Calculated properties

1. GaZnAg₃Mg (P2₁/m), neutral Ga-on-Zn antisite defect, 36-atom simulation cell: HSE DOS within ~0.4 eV of E_F 0.210 states/eV per atom
2. L12 Pd₃Ti, Ti-site Mn, site fraction 1/8: HSE DOS within ~0.4 eV of E_F 0.140 states/eV per atom, spin polarization around the Fermi energy 0.65 %, total spin magnetic moment of the cell 4.728 Bohr magnetons, maximum spin magnetic moment on a single atom 4.548 Bohr magnetons
3. Pt₃Ta₂S₂Se₈ (P1̄): rVV10 DOS within ~0.4 eV of E_F 0.341 states/eV per atom
4. Co₉Ir₁₅Ru₁₀Cu₂ (P31m), middle pair: HSE DOS within ~0.4 eV of E_F 0.662 states/eV per atom, spin polarization around the Fermi energy 7.47 %, total spin magnetic moment of the cell 19.38 Bohr magnetons, maximum spin magnetic moment on a single atom 2.279 Bohr magnetons
5. Ni₂Zr₂P₃ (P1̄), Ni-site Pt (site 1 of 2), site fraction 1/8: BEEF-vdW DOS within ~0.4 eV of E_F 0.457 states/eV per atom
6. GdNiO3 (R-3c): r²SCAN DOS within ~0.4 eV of E_F 0.115 states/eV per atom, spin polarization around the Fermi energy 97.41 %, G_H 82.16 GPa, VRH-averaged elastic modulus E 216.9 GPa, elastic tensor component C11 315.4 GPa, elastic tensor component C12 179.2 GPa
7. La₄SbTe₇ (P4̄m2), Te-site P (site 2 of 5), site fraction 1/14: HSE DOS within ~0.4 eV of E_F 0.151 states/eV per atom
8. AgBaO₂ (P4/mmm), neutral Ba-site vacancy, 32-atom simulation cell: r²SCAN DOS within ~0.4 eV of E_F 0.410 states/eV per atom
9. In₉Ir₂Ba (P6/mmm), Ir-site Ru, site fraction 1/4: GGA-PBEsol DOS within ~0.4 eV of E_F 0.247 states/eV per atom
10. Ti₁₀Ge₃Si₃ (P6̄2m): TM DOS within ~0.4 eV of E_F 0.710 states/eV per atom
11. Zr2PS2 (R-3m), C substituting for S, 1 in 14: HISS DOS within ~0.4 eV of E_F 0.188 states/eV per atom
12. Ni₂InBiO₆ (R3), Bi-site Mg, site fraction 1/4: GGA-PBEsol DOS within ~0.4 eV of E_F 0.400 states/eV per atom, spin polarization around the Fermi energy 0.67 %, total spin magnetic moment of the cell 5.018 Bohr magnetons, maximum spin magnetic moment on a single atom 0.548 Bohr magnetons
13. Fe6SnSi (P4/mmm), Cu substituting for Fe (8-fold site), 1 in 24: BEEF-vdW DOS within ~0.4 eV of E_F 0.822 states/eV per atom, spin polarization around the Fermi energy -27.97 %, total spin magnetic moment of the cell 42.84 Bohr magnetons, maximum spin magnetic moment on a single atom 2.623 Bohr magnetons
14. Hf₃Si₂ (P4/mbm), Hf-site Nb (6-fold site), 2.78% Nb doping: r²SCAN DOS within ~0.4 eV of E_F 0.604 states/eV per atom
15. FeRuLaP₂ (I4̄m2), La-site Lu, site fraction 1/5: r²SCAN DOS within ~0.4 eV of E_F 0.510 states/eV per atom
16. AlLa₅Mg₄ (P4/mmm): HSE03 DOS within ~0.4 eV of E_F 0.859 states/eV per atom
17. Ag₃Pt₁₃ (Amm2), neutral Ag-site vacancy (next to 2 Ag and 10 Pt), 32-atom simulation cell: GGA-PBEsol DOS within ~0.4 eV of E_F 1.234 states/eV per atom
18. HfZr4N4 (I4/m): HSE12 DOS within ~0.4 eV of E_F 0.318 states/eV per atom
19. CoIr₈ (I4/mmm), neutral Co-on-Ir antisite defect (next to 2 Co and 10 Ir), 27-atom simulation cell: r²SCAN DOS within ~0.4 eV of E_F 0.982 states/eV per atom, spin polarization around the Fermi energy 4.83 %, maximum spin magnetic moment on a single atom 1.913 Bohr magnetons
20. Ag₂RhSr₅ (P1̄), Rh-site Ru, site fraction 1/4: r²SCAN DOS within ~0.4 eV of E_F 0.628 states/eV per atom
21. 2H-NbSe₂, Nb-site Te, site fraction 1/8: MVS DOS within ~0.4 eV of E_F 0.556 states/eV per atom
22. La5Ga2Sn (I4/mcm), neutral La-on-Ga antisite, 32-atom cell: GGA-PBEsol DOS within ~0.4 eV of E_F 1.143 states/eV per atom
23. Ni₇Pt₄Fe₅ (Pmmm): AM05 DOS within ~0.4 eV of E_F 0.946 states/eV per atom, spin polarization around the Fermi energy -53.36 %, maximum spin magnetic moment on a single atom 3.000 Bohr magnetons
24. TaSe₂ (P6̄m2): r²SCAN DOS within ~0.4 eV of E_F 0.637 states/eV per atom